Simulation summary

ordered Ba$_{0.5}$Sr$_{0.5}$AuSi$_{2}$P$_{3}$ (Pm, No. 6) by SevenNet-0 (machine-learned potential) → formation energy from the elements -0.50 eV per atom
ordered In$_{0.2}$Ga$_{0.2}$Al$_{0.6}$P (R3m, No. 160) by r²SCAN → calculated minimum direct band gap 1.746 eV